DFT results

ωB97X-D3(BJ) run on gaseous ZrCl2(NMe2), name: dichloro(dimethylamido)zirconium finished: distance from the zirconium centre to a ligand chlorine atom = 2.362 Å, Zr–N separation = 1.989 Å, Cl–Zr–Cl angle = 127 degrees, smallest angle between Zr–Cl and Zr–N bonds at the same Zr atom = 116 degrees, maximum bond angle θ(Cl-Zr-N) = 117 degrees
ωB97X-D3(BJ) run on gas-phase ZrCl₄ + Al(CH₃)₃ ligand-exchange product complex before dissociation into Zr(CH₃)Cl₃ and Al(CH₃)₂Cl, singlet state finished: zirconium–chlorine distance for the bond that the reaction cleaves = 2.58 Å, Mayer bond order (MBO) of the Zr–Cl bond cleaved during the reaction = 0.57, aluminum–carbon distance for the bond that the reaction cleaves = 4.29 Å, Mayer bond order (MBO) of the Al–C bond cleaved during the reaction = 0.00, distance between the Zr and C atoms that become bonded in the reaction = 2.16 Å, Zr-C Mayer bond order (bond formed by the reaction) = 1.18
ωB97X-D3(BJ) run on ZrCl₄ + SiF₂ → Zr(SiClF₂)Cl₃ (insertion, gas phase) finished: bond length r(Zr–Cl) (reactant 1, reacting bond) = 2.31 Å, Mayer bond order of the reacting Zr-Cl bond in the first reactant = 1.12, Hirshfeld atomic charge on zirconium in reactant 1 = 0.63 e
PBE0-D3(BJ) run on gaseous ZrCl4(NCMe), NCMe: acetonitrile finished: d_Zr-Cl (central atom-ligand bond) = 2.349 Å, d_Zr-N (central atom-ligand bond) = 2.394 Å, IAO charge on the central Zr = 1.27 e, QTAIM charge on the central Zr = 2.43 e
PBE0-D3(BJ) run on gaseous ZrCl3Br finished: d_Zr-Cl (central atom-ligand bond) = 2.315 Å, d_Zr-Br (central atom-ligand bond) = 2.466 Å, IAO charge on the central Zr = 1.22 e, QTAIM charge on the central Zr = 2.33 e
ωB97X-D3(BJ) run on gaseous ZrCl(NH2)3⁺, doublet, cation of: triamidochlorozirconium finished: Zr–Cl separation = 2.316 Å, center-to-ligand d_min(Zr–N) = 1.985 Å, maximum centre-to-ligand Zr–N distance = 2.263 Å, smallest angle between Zr–Cl and Zr–N bonds at the same Zr atom = 102 degrees, maximum bond angle θ(Cl-Zr-N) = 119 degrees, smallest angle between two Zr–N bonds at the same Zr atom = 95 degrees
ωB97X-D3(BJ) run on gaseous ZrCl(OH)⁺, doublet, cation of: chloro(hydroxo)zirconium finished: Zr–Cl separation = 2.267 Å, Zr–O separation = 1.843 Å, Cl–Zr–O angle = 113 degrees
ωB97X-D3(BJ) run on gaseous ZrCl(OMe)2, name: chlorodimethoxozirconium finished: Zr–Cl separation = 2.383 Å, distance from the zirconium centre to a ligand oxygen atom = 1.911 Å, Cl–Zr–O angle = 121 degrees, O–Zr–O angle = 119 degrees